Computed values

Calculations on HfSnSe3Te (P3m1) with LDA+SOC yield a near-Fermi-level density of states (DOS, window half-width ≈ 0.2 eV) of 0.144 states/eV per atom.